Simulation summary

Compound; Symmetry; System; Functional; Volume [Å³ per atom]
Sr4Hf2.286Ti0.714O10; I4/mmm, #139; configurationally random alloy; r2SCAN; 14
Ni0.625Mg0.375WO4; P2/c, #13; configurationally random alloy; r2SCAN+U; 11
AgP2ScSe6; P-31c, #163; -; r2SCAN+rVV10; 24
RhScSi; Pnma, #62; -; r2SCAN; 16
NbP; P-6m2, #187; -; r2SCAN; 16
GeI2Y2; R-3m, #166; -; r2SCAN+rVV10; 32
Ti0.5Lu0.5B2; P6/mmm; random alloy; r2SCAN; 10
Mo0.949Sn0.051S2; R3m, #160; configurationally random alloy; r2SCAN+rVV10; 18
Ag2SnTe3; Imm2, #44; -; r2SCAN+rVV10; 33
Ti0.75Ta2.25Ge; I-4, #82; configurationally random alloy; r2SCAN; 17
ScS0.733P0.267; Fm-3m, #225; configurationally random alloy; r2SCAN; 18
B0.933In0.067P; P63mc, #186; configurationally random alloy; r2SCAN; 12